Computed values

compound & case & method & remark & result \\
\hline
amorphous Ga-Zn-O with Ga:Zn = 1:1 & Ga atom (bonded to 4 O; 3.68 Å from the defect) at interstitial H (charge -1; as H on metal; nearest metals Zn at 1.7 Å, Zn at 1.7 Å, Zn at 2.8 Å, Zn at 3.1 Å and Ga at 3.2 Å) & LAK on r2SCAN geometries & such values missed their lab check; a learned potential made the glass; usually not the lowest form at this charge & ⁷¹Ga NMR quadrupolar coupling parameter C_Q 16.6 MHz \\
amorphous Ga-Zn oxide (Ga:Zn = 2:1) & Ga atom (bonded to 4 O; 1.95 Å from the defect) at an O vacancy (charge +2; the missing O was bonded to 2 Ga and 1 Zn; nearest metals Ga at 2.0 Å, Ga at 2.4 Å, Zn at 2.9 Å, Ga at 3.0 Å and Zn at 3.7 Å) & r²SCAN & such values missed their lab check; a learned potential made the glass; includes a lasting rearrangement of the glass & ⁷¹Ga NMR quadrupolar coupling parameter C_Q -21.8 MHz; EFG tensor asymmetry 0.55 \\
amorphous In-Ga-O with In:Ga = 1:5 & Ga atom (neighbours O at 1.84, 1.87 and 1.87 Å; H at 1.62 Å; nearest metal Ga at 2.78 Å; 1.62 Å from the defect) at an O vacancy holding one H (charge +1; as H on metal; the missing O was bonded to 1 In and 2 Ga; nearest metals Ga at 1.9 Å, Ga at 2.1 Å, In at 2.2 Å, Ga at 3.6 Å and Ga at 3.6 Å) & LAK on r2SCAN geometries & such values missed their lab check; a learned potential made the glass & ⁷¹Ga NMR quadrupolar coupling parameter C_Q -13.1 MHz; EFG tensor asymmetry 0.84 \\
non-crystalline InGaZnO4 formed by cooling at 270 kelvin per picosecond & Ga atom (bonded to 4 O; 3.41 Å from the defect) at an O vacancy with one H 2.7 Å away (charge -1; as H on metal; the missing O was bonded to 1 In, 1 Ga and 1 Zn; the metals nearest to the vacant site are In at 1.3 Å, Ga at 1.6 Å, Zn at 2.7 Å, In at 3.1 Å and Ga at 3.4 Å) & r²SCAN & such values missed their lab check; a learned potential made the glass; metals trap two of the electrons, and in HSE06 such forms are almost never as stable as charge +1 & ⁷¹Ga NMR quadrupolar coupling parameter C_Q -12.4 MHz; EFG tensor asymmetry 0.38 \\
a-InGaZnO (In:Ga:Zn = 1:2:1) & Ga atom (bonded to 5 O; to 4 O without the defect; 3.47 Å from the defect) at an O vacancy (charge +2; the missing O was bonded to 2 In, 1 Ga and 1 Zn; nearest metals Ga at 2.1 Å, In at 2.3 Å, Zn at 2.6 Å, In at 3.1 Å and Zn at 3.3 Å) & LAK on r2SCAN geometries & such values missed their lab check; a learned potential made the glass & ⁷¹Ga NMR quadrupolar coupling parameter C_Q 14.3 MHz \\
am-Ga2O3 & Ga atom (bonded to 6 O; 3.70 Å from the defect) at interstitial H (charge -1; as H on metal; nearest metals Ga at 1.6 Å, Ga at 2.8 Å, Ga at 2.9 Å, Ga at 3.0 Å and Ga at 3.2 Å) & HSE06 on r2SCAN geometries & such values missed their lab check; a learned potential made the glass; usually not the lowest form at this charge & ⁷¹Ga NMR quadrupolar coupling parameter C_Q -20.0 MHz \\
amorphous In-Ga-Zn oxide (In:Ga:Zn = 2:3:1) & Ga atom (bonded to 4 O at 1.84 to 1.90 Å), defect-free, quenched sample 4 & r²SCAN & such values missed their lab check; a learned potential made the glass & ⁷¹Ga NMR quadrupolar coupling parameter C_Q 12.3 MHz; EFG tensor asymmetry 0.35 \\
amorphous Ga-Zn-O with Ga:Zn = 5:1 & Ga atom (bonded to 5 O; 3.20 Å from the defect) at an O vacancy (charge +2; the missing O was bonded to 3 Ga; nearest metals Ga at 1.8 Å, Ga at 2.0 Å, Ga at 2.4 Å, Ga at 3.2 Å and Ga at 3.2 Å) & r²SCAN & such values missed their lab check; a learned potential made the glass & ⁷¹Ga NMR quadrupolar coupling parameter C_Q -18.4 MHz; EFG tensor asymmetry 0.27 \\
a-InGaZnO (In:Ga:Zn = 1:4:1) & Ga atom (bonded to 4 O; to 5 O without the defect; 2.23 Å from the defect) at interstitial H (charge -1; as a hydroxyl; nearest metals Ga at 2.2 Å, Ga at 2.7 Å, Ga at 2.7 Å, Ga at 2.8 Å and In at 3.0 Å) & r²SCAN & such values missed their lab check; a learned potential made the glass; metals trap two of the electrons, and in HSE06 such forms are almost never as stable as charge +1; includes a lasting rearrangement of the glass & ⁷¹Ga NMR quadrupolar coupling parameter C_Q 11.7 MHz; EFG tensor asymmetry 0.11 \\
amorphous In-Ga-Zn oxide (In:Ga:Zn = 3:1:1) & Ga atom (bonded to 5 O; 2.58 Å from the defect) at an O vacancy holding two H (charge +2; as one H on metal and a hydroxyl; the missing O was bonded to 4 In; nearest metals In at 2.1 Å, In at 2.5 Å, In at 2.6 Å, In at 3.1 Å and In at 3.7 Å) & LAK on r2SCAN geometries & such values missed their lab check; a learned potential made the glass & ⁷¹Ga NMR quadrupolar coupling parameter C_Q 25.0 MHz \\
a-InGaZnO (In:Ga:Zn = 3:2:1) & Ga atom (bonded to 4 O; 3.49 Å from the defect) at interstitial H (charge -1; as H on metal; nearest metals Ga at 1.6 Å, Ga at 2.9 Å, In at 3.0 Å, Zn at 3.5 Å and Ga at 3.5 Å) & HSE06 on r2SCAN geometries & such values missed their lab check; a learned potential made the glass; usually not the lowest form at this charge & ⁷¹Ga NMR quadrupolar coupling parameter C_Q 18.7 MHz \\
amorphous In-Ga-O with In:Ga = 1:1 & Ga atom (bonded to 4 O; 3.90 Å from the defect) at an O vacancy (charge +2; the missing O was bonded to 3 In and 1 Ga; nearest metals In at 2.0 Å, In at 2.1 Å, Ga at 2.3 Å, In at 2.5 Å and Ga at 3.3 Å) & LAK on r2SCAN geometries & such values missed their lab check; a learned potential made the glass & ⁷¹Ga NMR quadrupolar coupling parameter C_Q 23.0 MHz \\
amorphous In-Ga-O with In:Ga = 2:1 & Ga atom (bonded to 4 O at 1.81 to 1.89 Å), defect-free, quenched sample 8 & HSE06 on r2SCAN geometries & such values missed their lab check; a learned potential made the glass & ⁷¹Ga NMR quadrupolar coupling parameter C_Q 22.1 MHz \\
amorphous In-Ga oxide (In:Ga = 1:2) & Ga atom (bonded to 4 O at 1.80 to 1.90 Å) (the 3rd highest in coupling of 5 such), defect-free, quenched sample 6 & r²SCAN & such values missed their lab check; a learned potential made the glass & ⁷¹Ga NMR quadrupolar coupling parameter C_Q 9.4 MHz; EFG tensor asymmetry 0.07 \\
a-InGaZnO (In:Ga:Zn = 1:1:2) & Ga atom (bonded to 4 O; 2.33 Å from the defect) at interstitial H (charge -1; as a hydroxyl; nearest metals Ga at 2.3 Å, Ga at 2.4 Å, In at 2.8 Å, In at 2.8 Å and Zn at 2.9 Å) & LAK on r2SCAN geometries & such values missed their lab check; a learned potential made the glass; it may ionize in a larger cell; metals trap two of the electrons, and in HSE06 such forms are almost never as stable as charge +1; includes a lasting rearrangement of the glass & ⁷¹Ga NMR quadrupolar coupling parameter C_Q -10.4 MHz \\
a-InGaZnO (In:Ga:Zn = 2:1:1) & Ga atom (bonded to 4 O; 2.80 Å from the defect) at interstitial H (charge +1; as a hydroxyl; nearest metals Ga at 2.4 Å, Ga at 2.6 Å, Ga at 2.8 Å, In at 3.1 Å and Zn at 3.1 Å) & r²SCAN & such values missed their lab check; a learned potential made the glass & ⁷¹Ga NMR quadrupolar coupling parameter C_Q 20.5 MHz; EFG tensor asymmetry 0.14 \\